Computed values

crystal & symmetry & case & theory & remark & result \\
\hline
amorphous GaZnO_x (Ga/Zn = 1/5) & - & O atom (neighbours Zn at 1.96 Å (which has 4 O), Zn at 1.97 Å (4 O), Zn at 1.97 Å (4 O), Zn at 2.00 Å (4 O)), no defects, quench no. 7, restructured to lower energy, spectral broadening 1 eV, energy calibration based on the experimental peak position of ZnO & r2SCAN with a full core hole & such values missed their lab check; a learned potential made the glass & E$_{onset}$ (O K-edge, σ = 0.25 Mb) 532.08 eV; centroid energy of the O K-edge absorption spectrum between 528 and 548 eV 538.59 eV; E$_{peak}$ (O K-edge XAS, peak 1 of 3) 533.9 eV; O K-edge NEXAFS peak energy (2nd peak out of 3) 537.4 eV; energy of the 3rd of 3 absorption maxima at the oxygen K edge 540.8 eV \\
OsAl & Pm$\bar{3}$m & tantalum at the osmium position, rich limits from the elemental reference phases or the onset of spontaneous vacancy formation, neglecting secondary compound phases & PBEsol on r2SCAN geometries & not checked against measurements & Ta impurity formation energy in the Os-rich limit, referenced to bulk Ta 0.42 eV; Ta impurity formation energy in the Al-rich limit, referenced to bulk Ta -0.29 eV \\
Sc adatom on free-standing single-layer 1T-PtSe$_{2}$ with a V_Pt monovacancy & - & at its adsorption site for approach from above & r2SCAN+rVV10 & the atom pulls one of the sheet's from its place & Bader charge on the Sc atom 1.79 e; m$_{Hirshfeld}$(Sc) 0.02 Bohr magnetons; total spin magnetic moment 1 Bohr magnetons; minimum Sc–Se separation 2.70 Å \\
a-In–Ga–Zn–O with cation ratio In:Ga:Zn = 2:1:2 & - & O atom (bonded to 1 In, 1 Ga and 1 Zn; 3.22 Å from the defect) at an O vacancy (charge +2; the missing O was bonded to 1 In and 3 Zn; nearest metals Zn at 1.9 Å, Zn at 2.4 Å, Zn at 2.4 Å, In at 2.6 Å and Zn at 3.1 Å) & HSE06 on r2SCAN geometries & such values missed their lab check; a learned potential made the glass & oxygen-17 quadrupolar coupling C_Q 5.05 MHz \\
Mn-doped Σ9 (221)[1$\bar{1}$0] symmetric tilt grain boundary in bcc Mo & - & substitutional at Mo site, 3.36 solute atoms/nm² & DFT (LDA) & the functionals differ on the solute's moment & moment on the Mn solute atom 0.00 Bohr magnetons \\
unsaturated bond on a Si atom bonded to three O atoms, close to the interface of SiO$_{2}$ on Si(110) & - & 4.3 Å into the amorphous SiO2 from interface 2, total charge 0, reaction: Si• + HCl → Si-Cl + H & LC-ωPBE & one path at one site in one model; the path dips below its end; not checked against measurements & final-state energy relative to the isolated neutral dangling bond and gas-phase HCl -0.04 eV \\
homogeneous gas-phase step Co(2,4-pentanedionate)2 + O ⟶ Co(CH$_{3}$C(O)CHC(CH$_{2}$)O)(2,4-pentanedionate) + OH & - & acac: acetylacetonate & transition-state theory with Eckart tunneling on ωB97M-V//ωB97X-D3(BJ) & not checked against measurements; the pair may be trapped as a complex & log10 of the rate constant in cm³ molecule⁻¹ s⁻¹ (100 °C, sextet path, high-pressure limit) -15.2; log10 of the rate constant in cm³ molecule⁻¹ s⁻¹ (200 °C, sextet path, high-pressure limit) -14.7; log10 of the rate constant in cm³ molecule⁻¹ s⁻¹ (300 °C, sextet path, high-pressure limit) -14.3; log10 of the rate constant in cm³ molecule⁻¹ s⁻¹ (400 °C, sextet path, high-pressure limit) -14.0 \\
the gas-phase dissociative ionization e⁻ + Ti(OMe)4(NHMe2) → Ti(OMe)4⁺ + HNMe2 + 2 e⁻ & - & - & r2SCAN-D4//ωB97X-D3(BJ) & not checked against measurements & 0 K thermochemical threshold energy 9.16 eV \\
transition state for the gas-phase protolysis reaction WBr5 + PH3 → W(PH2)Br4 + HBr & - & on the doublet surface & ωB97X-D3(BJ) & - & magnitude of the imaginary wavenumber 477 cm-1; Hirshfeld fragment charge (first reactant) -0.06 e; summed atomic spin populations Σρ_spin of the reactant 1 fragment 1.02 \\
GaN & - & aluminum at the gallium position neighboring fluorine at the nitrogen position, charge +1, spin 1/2, about Cs symmetry, nucleus: Ga with 4 N at 1.94 to 1.95 Å, 3.13 Å from the atom with the most spin, mean of 2 alike & DD-PBE0 on HSE06 geometries & this charge is never the stable one; the isotropic part lacks core polarization & isotropic hyperfine parameter a(⁶⁹Ga) 55.7 MHz; anisotropic part (A∥ − a$_{iso}$)/2 of the ⁶⁹Ga hyperfine interaction 2.55 MHz \\
CH$_{3}$C(CH)NC(CH$_{2}$)NC(CH$_{2}$)CH$_{3}$* → CH$_{3}$C(CH)NC(CH$_{2}$)NC(CH$_{2}$)CH$_{2}$* + H* step on a η2-CuAl(001) slab with Al/Cu termination, Miller indices referred to axes b < c < a & - & - & rev-vdW-DF2 & not checked against measurements & reaction energy E$_{rxn}$, non-interacting separate adsorbates 0.54 eV \\
reaction Ru(cod)(CO)3* → Ru(cod)(CO)2* + CO* on Ru(0001) precovered with 7.5 NH per nm² & - & 1.59 nm² cell, cod: 1,5-cyclooctadiene & RPBE//rev-vdW-DF2 & it may split as it lands; the layer has a lower arrangement that the search missed; the reactant is unbound in this method, so this means little & forward activation barrier from the adsorbed reactant 0.01 eV \\
bare AlN(10-10) & - & ordered monolayer of the sulfonic acid C10H5F17O3S (R-SO3H → RSO3* + H*, R = 1H,1H,2H,2H-perfluorodecyl, H* on a surface anion), 2.59 molecules per nm², 2 per cell & r2SCAN+rVV10 on rev-vdW-DF2 geometries & not checked against measurements & ΔE$_{rxn}$ per molecule (vs uncoated surface + gas, negative if favourable) -6.03 eV \\
β-Ga$_{2}$O$_{3}$ & C2/m & zirconium at the gallium position neighboring a gallium vacancy defect, first Ga site 4-coordinate by O, mean 1.84 Å, second Ga site 4-coordinate by O, mean 1.84 Å, spin-only moments 2 μB (charge 0) and 1 μB (charge -1) & HISS & it has rearranged away from the named sites; one charge is never the lowest (negative U); the host also self-traps holes; such values missed their lab check & photoluminescence linewidth at 0 K for recombination of a valence-band hole with the defect in charge state -1 0.59 eV \\
the reaction Mo(NH3)(PF3)3* → Mo(NH2)(PF3)3* + H* on Mo/N-terminated β-Mo2N(001) & - & - & harmonic transition-state theory on r2SCAN+rVV10//rev-vdW-DF2 & the same calculation in rev-vdW-DF2 missed its lab check on barriers; only an estimate, as no saddle converged & 200 °C forward rate constant, log10(k/s⁻¹) 7.9; 300 °C forward rate constant, log10(k/s⁻¹) 8.6; 400 °C forward rate constant, log10(k/s⁻¹) 9.1; log₁₀(k_−1/s⁻¹), reverse step, per site with θ = 1 for each reacting adsorbate, T = 300 °C -3.2 \\
tetragonal Hf$_{0.5}$Zr$_{0.5}$O$_{2}$:Al,P (P42/nmc, 3.12% Al and 3.12% P relative to all cations) & - & fully relaxed, single Hf$_{15}$Zr$_{15}$AlPO$_{64}$ SQS & r2SCAN+rVV10 & the tetragonal cell is distorted, and is tetragonal only on average & effective coordination number of P 4.0; mean P bond length 1.562 Å; effective coordination number of O 3.1; mean O bond length 2.085 Å \\
amorphous Al2O3 between Pt(111) electrodes & - & O atom (bonded to 4 Al at 1.82 to 2.16 Å; 2.8 Å into the amorphous Al2O3 from the electrode's outer plane) in a stack & r2SCAN ΔSCF & atoms' shifts narrowly missed their lab check; one small model of the interface; the oxide's binding energies are probably too high & O 1s BE (vs. E$_{F}$, calibrated to one measured line) 530.38 eV \\
amorphous InGaO_x (In/Ga = 1/1) & - & O atom (bonded to 1 In and 2 Ga; 2.89 Å from the defect) at an O vacancy (charge +2; the missing O was bonded to 1 In and 2 Ga; nearest metals Ga at 1.8 Å, Ga at 2.3 Å, In at 2.5 Å, In at 3.1 Å and In at 3.4 Å) & DFT (r2SCAN) & not checked against measurements; a learned potential made the glass; without the cell's charged background, about 0.2 eV higher per unit of positive charge; with the core hole its sign may differ & initial-state O 1s core-level shift (CLS) from the mean O binding energy in the defect-free film 0.28 eV; O 1s binding energy shift in the initial-state approximation, relative to the same atom without the defect -0.17 eV \\
amorphous GaZnO_x (Ga/Zn = 5/1) & - & Ga atom (bonded to 4 O; 3.57 Å from the defect) at an O vacancy holding one H (charge +1; as H on metal; the missing O was bonded to 3 Ga and 1 Zn; nearest metals Ga at 1.7 Å, Ga at 2.1 Å, Ga at 2.3 Å, Zn at 2.8 Å and Ga at 3.5 Å) & HSE06 on r2SCAN geometries & such values missed their lab check; a learned potential made the glass & ⁷¹Ga quadrupolar coupling constant C_Q -14.4 MHz \\
near-interface oxygen vacancy in a-La$_{2}$O$_{3}$/a-HfO$_{2}$ & - & at a depth of 4.1 Å in amorphous HfO$_{2}$ from interface 2, 3-fold coordinated by Hf & TASK & one site in one model; a nearby site is lower; a lower state of another sort isn't counted; a lower structure may be missing; the same calculation in HSE06 missed its lab check & (+2/+1) charge transition level above the a-La$_{2}$O$_{3}$ VBM 2.64 eV \\
reaction Hf(cyclo[CCHCHCHCH])(Cp)* → Hf(cyclo[CCHCHCHCH])* + (Cp)* on Hf/N-terminated HfN(100) & - & - & optB88-vdW//rev-vdW-DF2 & this method puts whole depositions too far uphill & reaction energy E$_{rxn}$, non-interacting separate adsorbates 0.74 eV \\
cubic Y2O3 & Ia-3 & Sc on Y's site, charge +1, spin 1/2, on the Y site with 6 O at a mean 2.28 Å, about C1 symmetry, nucleus: O with 4 Y at 2.22 to 2.40 Å, 2.88 Å from the atom with the most spin & hybrid DFT (HSE06) & - & isotropic ¹⁷O HFCC -12.8 MHz; electron–nuclear dipolar coupling constant T for ¹⁷O (A∥ = A$_{iso}$ + 2T) -14.3 MHz; ¹⁷O C$_{Q}$ -1.57 MHz; EFG asymmetry parameter η 0.80; site spin magnetisation (Voronoi-cell integration) 0.083 electrons; integrated s spin density inside the atomic PAW sphere 0.002 electrons \\
monoclinic ZrO2 & P21/c & N on O's site, on the O site with 3 Zr neighbours at a mean 2.09 Å, net spin 1 μB at charge +2 and 0 μB at charge +1, in a metastable form at charge +1 & hybrid DFT (HSE06) & it has rearranged away from the named sites; one charge is never the lowest (negative U); such energies were too low in their lab check & vertical emission energy for radiative electron capture at charge state +2 1.82 eV; vertical excitation energy from the defect level to the CBM, initial charge state +1 4.84 eV \\
2×1-reconstructed Si(001), otherwise H-terminated & - & reaction P(SiH3)3(g) → P(SiH3)2* + SiH3* (dissociative adsorption) at neighbouring atoms of two dimers in one row (bare Si and bare Si), surface supercell of 2.36 nm² & RPBE//r2SCAN+rVV10 & not checked against measurements & ΔE$_{ads}$ before reaction (negative if bound) -0.39 eV; energy of the product relative to the separated reactants -1.74 eV \\
Si$_{2}$H$_{6}$* → 2 SiH$_{3}$* on Cl-precovered, Si-terminated Mo$_{3}$Si(110) (8.9 Cl nm⁻²) & - & A = 1.35 nm² & r2SCAN+rVV10//rev-vdW-DF2 & not checked against measurements; an adsorbed state may be short-lived; the layer rearranges into a higher form than its reference, and a lower one may exist & reaction energy E$_{rxn}$, non-interacting separate adsorbates 1.43 eV \\
Ge(100)-(2×1) with one OH and one H per dimer, all OH on the same side of the dimer row & - & reaction O-H* + AlMe2(OiPr) → O-AlMe(OiPr)* + CH4 (first ligand exchange), surface supercell of 1.28 nm² & r2SCAN+rVV10 & - & zero-point vibrational contribution to the activation energy out of the adsorbed precursor state -0.13 eV; zero-point vibrational energy (ZPVE) correction to the TS energy, relative to the separated reactants -0.07 eV; ZPE correction to the adsorption energy of the unreacted adsorbed state 0.06 eV; zero-point correction to ΔE$_{rxn}$, from the separated reactants to the separated products 0.01 eV \\
a-In–Ga–Zn–O with cation ratio In:Ga:Zn = 2:3:1 & - & In atom (bonded to 5 O and 1 H; to 7 O without the defect; 2.06 Å from the defect) at an O vacancy with one H 2.9 Å away (charge -1; as H on metal; the missing O was bonded to 2 In and 2 Ga; the metals nearest to the vacant site are Zn at 0.9 Å, In at 2.2 Å, In at 2.4 Å, Ga at 2.6 Å and Zn at 3.4 Å) & LAK on r2SCAN geometries & such values missed their lab check, which had only other elements; a learned potential made the glass; metals trap two of the electrons, and in HSE06 such forms are almost never as stable as charge +1 & ¹¹⁵In quadrupole coupling C_Q (eQV_zz/h) 145 MHz \\
NiSi & Pnma & chlorine atoms randomly occupying silicon lattice sites, 3.1 defects per 100 lattice sites, i.e. 6% of the Si sublattice & r2SCAN on PBEsol geometries & - & rough proportion of the projected density of states (PDOS) at the Fermi energy due to nickel 80 %; rough proportion of the projected density of states (PDOS) at the Fermi energy due to silicon 17 %; rough proportion of the projected density of states (PDOS) at the Fermi energy due to chlorine 3 % \\
initially clean Al(100) after adsorption of 0.8 N atoms per nm² & - & reaction NH3(g) → N(surface) + 3/2 H2(g), cell area 1.27 nm² & r2SCAN+rVV10 & this method missed its lab check; a rebuilt layer, which a real surface needn't reach & mean differential reaction energy over the range from zero to this coverage -0.20 eV \\
the reaction CHCHCCHCHCHCC* → CHCHCCCHCHCC* + H* on Rh(100) & - & - & RPBE//rev-vdW-DF2 & a much lower path may exist & forward activation barrier from the adsorbed reactant 1.03 eV \\
elementary step Al(CH3CH(CH2)CH3)3* + RuF5* → Al(CH3CH(CH2)CH3)3F* + RuF4* on RuAl(110) with mixed Al/Ru termination & - & - & harmonic transition-state theory on rev-vdW-DF2 & this method missed its lab check on barriers; close to its periodic image, so may depend on the cell's size; further bonds break past the saddle & log10 of the forward rate coefficient in s⁻¹ per surface site at 200 °C, for unit coverages of the reactants 7.7; log10 of the forward rate coefficient in s⁻¹ per surface site at 300 °C, for unit coverages of the reactants 8.4; log10 of the forward rate coefficient in s⁻¹ per surface site at 400 °C, for unit coverages of the reactants 9.0; log₁₀(k_−1/s⁻¹), reverse step, per site with θ = 1 for each reacting adsorbate, T = 300 °C 1.9 \\
Ti-for-Al substitution at the coincidence-site-lattice interface of RhAl(110) with O-terminated α-quartz SiO$_{2}$(0001) & - & substitutional at the Al site under greatest compression, 1.25 nm² per solute, 10:6 supercell matching, rotation 0°, in-plane strain in SiO$_{2}$ of 0.9% and -1.1% & DFT (r2SCAN) & not checked against measurements; an idealized interface, with no sites tried inside the SiO2; the partner has distorted & solute binding energy relative to a substitutional site in bulk RhAl, negative if bound -0.85 eV \\